First-principles data

- InGaS₂ (P6₃mc, no. 186), cobalt-for-indium substitution, 1 of 8 replaced: PBE+D3(BJ) unit-cell parameter a 3.715 angstrom, c 15.59 angstrom, mean distance between the dopant and its 4 nearest neighbours 2.261 angstrom, ΔV/V (per-atom volumes) -2.044 %
- CoNi₃Si₈ (Cmmm, no. 65): GGA-PBEsol unit-cell parameter a 7.577 angstrom, b 10.67 angstrom, c 3.794 angstrom
- YScGa₄N₆ (Cm, no. 8): GGA-PBE unit-cell parameter a 5.861 angstrom, b 10.18 angstrom, c 5.274 angstrom, interaxial angle β in the conventional cell 90.13 deg
- TaMoS₂Se₂ (P3m1, no. 156), arsenic-for-sulfur substitution (next to 3 Mo), -1.5% biaxial strain in the (0001) plane, 1/8 doping: PBE+D3(BJ) unit-cell parameter a 3.241 angstrom, c 12.29 angstrom, mean distance between the dopant and its 3 nearest neighbours 2.542 angstrom, ΔV/V (per-atom volumes) -0.953 %
- InGa₄Sb₅ (Cm, no. 8): GGA-PBEsol unit-cell parameter a 7.579 angstrom, b 4.399 angstrom, c 18.06 angstrom, interaxial angle β in the conventional cell 98.00 deg
- CdMgBr2I2 (Pmm2), Se substituting for I (next to 2 Cd), 1 in 8: PBE+D3(BJ) unit-cell parameter a 4.207 angstrom, b 4.180 angstrom, c 12.00 angstrom, mean distance between the dopant and its 2 nearest neighbours 2.602 angstrom, ΔV/V (per-atom volumes) -1.712 %
- Ru2B3 (P63/mmc), C substituting for B (3-fold site), 5.56% C: r²SCAN unit-cell parameter a 2.912 angstrom, c 12.74 angstrom, mean distance between the dopant and its 3 nearest neighbours 1.810 angstrom, ΔV/V (per-atom volumes) -0.171 %
- NaLiNb₂O₆ (R3, no. 146): GGA-PBEsol unit-cell parameter a 5.336 angstrom, c 13.81 angstrom
- lead zirconate titanate 50/50 (Pmm2, no. 25), nitrogen-for-oxygen substitution (next to 2 Zr), N doping level: 16.7%: GGA-PBE unit-cell parameter a 4.134 angstrom, b 8.004 angstrom, mean distance between the dopant and its 2 nearest neighbours 2.121 angstrom
- W₃MoO₁₂ (P4, no. 75), tantalum-for-tungsten substitution (site 2 of 3), 1 of 6 replaced: GGA-PBEsol unit-cell parameter a 5.348 angstrom, c 7.862 angstrom, mean distance between the dopant and its 5 nearest neighbours 1.929 angstrom
- Cd₂Zn₃S₄Se (Cm, no. 8): GGA-PBE unit-cell parameter a 6.935 angstrom, b 4.004 angstrom, c 16.79 angstrom
- WMo₃S₃Se₅ (P3m1, no. 156), antimony-for-sulfur substitution (site 2 of 3), 1 of 9 replaced: r²SCAN+D3(BJ) unit-cell parameter a 3.264 angstrom, c 25.60 angstrom, mean distance between the dopant and its 3 nearest neighbours 2.727 angstrom, ΔV/V (per-atom volumes) 1.110 %